Formula  Symmetry  Theory  Median energy of the optical transitions [eV]
MgGe2O3  C2/m  hybrid DFT (HSE06)  6.881